First-principles data

Ni guest atoms at the symmetric (20-21)[1-210] tilt boundary of hcp Ru (segregant areal density 1.39 nm^-2) was studied in r2SCAN (remark: this method missed its lab check), where its segregation energy at the most stable site, relative to the most stable site in bulk Ru (negative = bound) equals -0.41 eV.